| Compound | Space group | Method | Result |
|---|---|---|---|
| CuHfZnZr | P4mm, no. 99 | WC | density of states within about 0.2 eV of the Fermi level 0.985 states/eV per atom; mean Fermi velocity 2.313 10⁵ m/s |
| NiRhVW | Pmmm, no. 47 | MACE-MPA-0 (machine-learned potential) | lowest optical phonon at the zone centre (negative if imaginary) 110.2 cm⁻¹ |
| MgS3Se3Zn5 | P3m1, no. 156 | OFR2 | formation energy -0.9 eV/atom |
| CaCdSi | P6_3/mmc, no. 194 | DFT (LDA) | bulk modulus 53 GPa |